Computed values

At the DFT-r2SCAN level, Hf3V2Ga3 (space group P6_3/mcm, no. 193) shows a ⟨V_Bader⟩(Hf) of 16.8 Å^3, a ⟨V_Bader⟩(V) of 12.7 Å^3 and a ⟨V_Bader⟩(Ga) of 20.8 Å^3.

According to DFT-r2SCAN, Zr5CoSb3 (space group P6_3/mcm, no. 193) has a ⟨V_Bader⟩(Zr) of 16.1 Å^3, a ⟨V_Bader⟩(Co) of 18.4 Å^3 and a ⟨V_Bader⟩(Sb) of 29.2 Å^3.

At the r2SCAN+rVV10 level, RbTlS4 (space group P1) shows a ⟨V_Bader⟩(Rb) of 27.5 Å^3, a ⟨V_Bader⟩(Tl) of 32.8 Å^3 and a ⟨V_Bader⟩(S) of 27.6 Å^3.

At the DFT-r2SCAN level, RaSrHfZrO6 (space group P21/m) shows a ⟨V_Bader⟩(Ra) of 24.6 Å^3, a ⟨V_Bader⟩(Sr) of 17.0 Å^3, a ⟨V_Bader⟩(Hf) of 9.8 Å^3, a ⟨V_Bader⟩(Zr) of 9.9 Å^3 and a ⟨V_Bader⟩(O) of 14.0 Å^3.

According to r2SCAN+rVV10, KAgCl2 (space group Cmcm, no. 63) has a ⟨V_Bader⟩(K) of 21.0 Å^3, a ⟨V_Bader⟩(Ag) of 23.1 Å^3 and a ⟨V_Bader⟩(Cl) of 31.3 Å^3.

According to DFT-r2SCAN, La3NiPd3 (space group Imm2, no. 44) has a ⟨V_Bader⟩(La) of 23.1 Å^3, a ⟨V_Bader⟩(Ni) of 18.0 Å^3 and a ⟨V_Bader⟩(Pd) of 26.0 Å^3.

At the DFT-r2SCAN level, CrFe2GaC (space group P4/mmm, no. 123) shows a ⟨V_Bader⟩(Cr) of 10.3 Å^3, a ⟨V_Bader⟩(Fe) of 10.9 Å^3, a ⟨V_Bader⟩(Ga) of 15.1 Å^3 and a ⟨V_Bader⟩(C) of 9.1 Å^3.

At the DFT-r2SCAN level, WCoPt2 (space group I4/mmm) shows a ⟨V_Bader⟩(W) of 13.3 Å^3, a ⟨V_Bader⟩(Co) of 10.4 Å^3 and a ⟨V_Bader⟩(Pt) of 16.6 Å^3.